B2GP-PLYP-D3(BJ)//ωB97X-D3(BJ) gives the gas-phase dissociative electron attachment e⁻ + BMe2(OtBu) → BMe(OtBu) + CH3⁻ (remark: not checked against measurements) a thermochemical threshold energy at 0 K of 4.19 eV.
r²SCAN predicts that an O atom (bonded to 2 In and 1 Ga; 3.56 Å from the defect) at an O vacancy holding two H (charge 0; as two H on metals; the missing O was bonded to 1 Ga and 3 Zn; nearest metals Zn at 1.7 Å, Zn at 1.9 Å, Zn at 1.9 Å, Ga at 2.4 Å and In at 3.5 Å) in amorphous In-Ga-Zn oxide (In:Ga:Zn = 1:2:1) (remark: not checked against measurements; a learned potential made the glass; includes a lasting rearrangement of the glass; with the core hole its sign may differ) has an initial-state O 1s binding-energy shift (relative to its element's mean in the defect-free film) of -0.18 eV and an initial-state O 1s binding-energy shift (relative to the same atom without the defect) of 0.13 eV.
ωB97X-D3(BJ) predicts that gaseous MoCp(allyl)⁻ (doublet, anion of: (allyl)(cyclopentadienyl)molybdenum) (remark: a ground state's spin is unsure) has a shortest Mo-C distance (center to ligand) of 2.083 Å, a longest Mo-C distance (center to ligand) of 2.349 Å and a Cp-Mo-allyl angle of 149 degrees.
r2SCAN+rVV10 gives an unsupported 4-cation-layer (001) slab cleaved from ferroelectric o-HfO2 (Pca21) (polar axis c, with 2 H2O taken up on each face per 26 Å² cell) (remark: not checked against measurements; it may have no barrier to the lower form; only metastable) a mean cation Bader charge in cation layer 1 (counted from the polarization's positive face) of 2.66 e, a mean cation Bader charge in cation layer 2 (counted from the polarization's positive face) of 2.66 e, a mean cation Bader charge in cation layer 3 (counted from the polarization's positive face) of 2.67 e and a mean cation Bader charge in cation layer 4 (counted from the polarization's positive face) of 2.68 e.
r²SCAN gives a Ga atom (bonded to 4 O; 2.54 Å from the defect) at interstitial H (charge -1; as H on metal; nearest metals Ga at 1.7 Å, In at 2.3 Å, Ga at 2.5 Å, Ga at 2.6 Å and Zn at 3.1 Å) in amorphous InGaZnO4 cooled from the melt at 270 K/ps (remark: such values missed their lab check; a learned potential made the glass; usually not the lowest form at this charge) a quadrupole coupling C_Q of ⁷¹Ga of -11.7 MHz and a field-gradient asymmetry η of 0.57.
GGA-PBEsol predicts that wurtzite ZnO with 8.33% Be on the cation sublattice ((0001) film at -3% biaxial strain, one quasi-random Zn44Be4O48 cell) (remark: not checked against measurements) has a lattice constant a of 3.086 Å and a lattice constant c of 5.284 Å.
r2SCAN+rVV10 gives a parallel bilayer of WSi2N4 on MoSi2N4 in AbBcBbA BcCaCcB stacking (sites lettered from the bottom, anions in capitals, strained to a common lattice) (remark: not checked against measurements) a valence band maximum relative to the vacuum above (at Γ) of -5.212 eV, a share of the valence band maximum on layer 1 from the bottom of 13 %, a share of the valence band maximum on layer 2 from the bottom of 87 %, a conduction band minimum relative to the vacuum above (at K) of -3.436 eV, a share of the conduction band minimum on layer 1 from the bottom of 100 % and a share of the conduction band minimum on layer 2 from the bottom of 0.00 %.
HSE predicts that C on O's site in monoclinic ZrO2 (space group P21/c) (charge +1, spin 1/2, on the O site with 3 Zr at a mean 2.09 Å, about C1 symmetry, nucleus: Zr with 7 O at 2.04 to 2.31 Å, 3.22 Å from the atom with the most spin) (remark: this charge is never the stable one; the isotropic part lacks core polarization) has an axial ⁹¹Zr hyperfine coupling b (A∥ = a + 2b) of -1.66 MHz.
LAK ΔSCF on r2SCAN geometries predicts that an O atom (neighbours Ga at 1.89 Å (which has 4 O), Ga at 1.98 Å (4 O), Ga at 1.98 Å (4 O), In at 2.57 Å (5 O); 2.51 Å from the defect) at an O vacancy (charge +2; the missing O was bonded to 2 In and 1 Ga; nearest metals Ga at 2.2 Å, In at 2.5 Å, In at 2.6 Å, Ga at 3.1 Å and In at 3.4 Å) in amorphous multicomponent oxide with In, Ga and Zn cations in a mole ratio of 1:4:1 (remark: not checked against measurements; a learned potential made the glass; without the cell's charged background, about 0.2 eV higher per unit of positive charge) has a core-level O 1s binding-energy shift (relative to its element's mean in the defect-free film) of 1.25 eV.
GGA-PBEsol predicts that off-center F on V's site in VSi2 (space group P6222) (remark: not checked against measurements) has a formation energy relative to that of F's most stable site (extreme V-rich limit, where a native defect costs no energy) of 2.34 eV, a formation energy relative to that of F's most stable site (extreme Si-rich limit, where a native defect costs no energy) of 0.00 eV and a formation energy relative to that of F's most stable site (chemical potentials midway between their two extremes) of 0.00 eV.
LAK on r2SCAN geometries gives a Ga atom (neighbours O at 1.88, 1.89, 1.93 and 1.94 Å; H at 1.96 Å; nearest metal Ga at 2.93 Å; 1.96 Å from the defect) at an O vacancy holding two H (charge +1; as H2; the missing O was bonded to 3 Ga; nearest metals Ga at 2.2 Å, Ga at 2.2 Å, Ga at 2.5 Å, In at 3.5 Å and Ga at 3.7 Å) in amorphous indium-gallium oxide (1:5 In:Ga) (remark: not checked against measurements; a learned potential made the glass; it may ionize in a larger cell; the isotropic part lacks core polarization; this form is never the stable one in HSE06) an isotropic ⁶⁹Ga hyperfine coupling of 918 MHz, a principal ⁶⁹Ga hyperfine value (smallest in size) of 878 MHz, a principal ⁶⁹Ga hyperfine value (middle in size) of 880 MHz and a principal ⁶⁹Ga hyperfine value (largest in size) of 995 MHz.
optB88-vdW//rev-vdW-DF2 predicts that CH3C(C)CHC(C)CH3* → CH3C(C)CHCCH3* + C* on Ru(0001) (remark: the same calculation in rev-vdW-DF2 missed its lab check) has an activation barrier from the adsorbed reactant of 1.61 eV.
ωB97M-V//ωB97X-D3(BJ) predicts that the reactant complex (RC) for Al(CH3)3 + CH3CH(CH3)OH → Al(CH3CH(CH3)O)(CH3)2 + CH4 (protolysis, gas phase) (singlet) (remark: not checked against measurements) has an enthalpy at 298 K relative to the separated reactants of -86.4 kJ/mol.
r²SCAN gives ZnO (space group P63mc, #186) (wurtzite structure, in shear on (10-11) along [-12-10], other stresses relaxed) a true shear stress (at 21% shear strain) of 7.19 GPa, a true shear stress (at 24.5% shear strain) of 7.88 GPa, a true shear stress (at 26.4% shear strain) of 7.99 GPa, a true shear stress (at 28% shear strain) of 7.95 GPa, a true shear stress (at 28.9% shear strain) of 7.69 GPa and a true shear stress (at 29.8% shear strain) of 7.35 GPa.
r²SCAN predicts that cleavage along the (11-20) plane of Al2O3 (space group R-3c, #167) (corundum-type structure) (remark: this method missed its lab check; leaves out plastic flow and lattice trapping) has a Griffith mode-I fracture toughness (lowest over the crack front's directions) of 1.40 MPa m^0.5 and a Griffith mode-I fracture toughness (highest over the crack front's directions) of 1.44 MPa m^0.5.
RPBE + defect scattering theory predicts that phosphorus replacing cobalt (P_Co) in CoSi2 (space group Fm-3m, #225) (remark: not checked against measurements) has a residual resistivity in the dilute limit of 10.2 μΩ cm per at.%.
r2SCAN-D4//ωB97X-D3(BJ) predicts that the gas-phase dissociation TiCl(OMe) → TiCl + OCH3 (remark: not checked against measurements) has a bond dissociation energy at 0 K of 4.68 eV.
binary-encounter-Bethe (BEB) theory on Hartree-Fock orbitals with an ωB97M-V threshold predicts that gaseous GeF4 (name: germanium tetrafluoride) (remark: its ionization threshold is unsure) has a peak total electron-impact ionization cross section of 6.14 Å².
a collision-limit estimate on ωB97M-V//PBE0-D3(BJ) gives the gas-phase reaction PbF3 → PbF2 + F (remark: not checked against measurements) a log10 of an upper bound on the high-pressure rate constant in s⁻¹ (200 °C) of 0.4, a log10 of an upper bound on the high-pressure rate constant in s⁻¹ (300 °C) of 3.2 and a log10 of an upper bound on the high-pressure rate constant in s⁻¹ (400 °C) of 5.1.
GGA-PBEsol predicts that w-AlN:B with B at 8.33% of cation sites, located in every other (0001) cation plane (stress-free, Al44B4N48 cell, single domain) (remark: the same calculation in r2SCAN+rVV10 missed its lab check) has a piezoelectric constant d33 of 5.6 pm/V, a piezoelectric constant d31 of -2.3 pm/V, a piezoelectric constant d15 of -2.3 pm/V and a piezoelectric constant d33,f of a clamped film (along c) of 4.22 pm/V.
ωB97M-V/SMD//B3LYP-D4 with 12 explicit outer waters predicts that the aqueous protolytic equilibrium [Mg(NH2OH)(H2O)5]²⁺ ⇄ [Mg(NH2OH)(OH)(H2O)4]⁺ + H⁺ (ligand, in any protonation state: hydroxylamine) (remark: this method missed its lab check; the method's mean absolute error on like measurements is 1.6 log units) has a pKa at 25 °C of 8.0 and a standard Gibbs energy of reaction at 25 °C of 45.4 kJ/mol.
HSE predicts that W_In defect near the interface between amorphous HfO2 and the amorphous In3GaZn2O8 beneath it (6.6 Å into the amorphous In3GaZn2O8 from interface 1) (remark: one site in one model; shallow levels aren't counted) has a stable charge across the gap of amorphous In3GaZn2O8 of 3 e.
rev-vdW-DF2 with HSE06 band edges predicts that molybdenum replacing germanium (Mo_Ge) in tetragonal GeO2 (with the pure elements as reservoirs) (remark: not checked against measurements) has a formation energy with Fermi level in mid gap of -0.68 eV and a most stable charge with Fermi level in mid gap of 1 e.
B2GP-PLYP-D3(BJ)//ωB97X-D3(BJ) predicts that the gas-phase ion-pair formation e⁻ + NbI5 → NbI4⁺ + I⁻ + e⁻ (remark: not checked against measurements) has a thermochemical threshold energy at 0 K of 5.58 eV.
HSE gives interstitial Si inside the layer in free-standing monolayer 2H-MoTe2 (remark: a charge is only barely stable) a most stable charge with Fermi level in mid gap of 0.00 e, a highest stable charge of 0.00 e and a lowest stable charge of -1 e.
harmonic transition-state theory on RPBE//rev-vdW-DF2 predicts that bond scission in adsorbed CH3CH2CH2CH3 yielding CH3CH2CH2CH2* + H* on the Ni/Si termination of NiSi(010) (Miller indices for b < a < c) (remark: the reactant is unbound in this method, so this means little) has a log10 of the forward rate constant in s⁻¹ (200 °C) of -2.9, a log10 of the forward rate constant in s⁻¹ (300 °C) of -0.4 and a log10 of the forward rate constant in s⁻¹ (400 °C) of 1.4.
r2SCAN+rVV10 gives one H2 molecule in amorphous Si40O70 (SiOₓ, x = 1.75) (at one cell's lowest site, centred 3.08 Å from the nearest atom of the undisturbed glass, closest contact H to O 2.73 Å, at rest) (remark: the glass is a bond-switching model) a harmonic wavenumber of the guest with the glass held still (highest mode) of 4360 cm-1, a harmonic wavenumber of the guest with the glass held still (2nd highest mode) of 210 cm-1, a harmonic wavenumber of the guest with the glass held still (3rd highest mode) of 200 cm-1 and a harmonic wavenumber of the guest with the glass held still (4th highest mode) of 150 cm-1.
DD-RSH-CAM predicts that an interstitial iron atom (Fe_i) in zinc-blende BP (remark: a lower state may be missing; this method missed its lab check on levels) has an emission width at 300 K (hole capture at charge 0) of 0.21 eV.
r2SCAN+rVV10 gives (dimethylamino)trimethylsilane adsorbed on Si(100) (2×1) reconstructed surface with every dimer atom capped by one H (1.18 nm² cell) a shortest distance from the molecule's N to the surface's H of 2.29 Å.
rev-vdW-DF2 predicts that atomic Rh adsorbed on Si-terminated MnP-type RhSi(011) (axes b < a < c) has a shortest bond from adsorbate Rh to surface Si of 2.22 Å and a shortest bond from adsorbate Rh to surface Rh of 2.66 Å.
r2SCAN+rVV10 with PBEsol's Born charges and ε∞ gives a perovskite cell of 8 SrTiO3 units with 4 of its strontium atoms replaced by calcium (one quasi-random cell, (001) film at 0% biaxial strain, space group Pm, pseudocubic axes a ≤ b, single domain at 0 K and fixed strain) (remark: this method missed its lab check; the perovskite cell's tilts and polarity may come from its cation order; for one orientation of the dopants; the cell is polar, so this may be a frozen ferroelectric's response; omits the quantum motion that keeps real SrTiO3 non-polar) a lowest principal static permittivity of 48.4, a middle principal static permittivity of 169 and a highest principal static permittivity of 910.
LAK on r2SCAN geometries predicts that a Zn atom (bonded to 4 O at 1.92 to 2.08 Å) in amorphous multicomponent oxide with In, Ga and Zn cations in a mole ratio of 2:1:2 (defect-free, quenched sample 2) (remark: such values missed their lab check; a learned potential made the glass) has a quadrupole coupling C_Q of ⁶⁷Zn of -17.4 MHz.